Computed values

* gaseous SiHMe(OEt)2, name: diethoxy(methyl)silane (DEMS): ωB97X-D3(BJ) smallest H-Si-O angle 104 degrees, largest H-Si-O angle 110 degrees, O-Si-O angle 112 degrees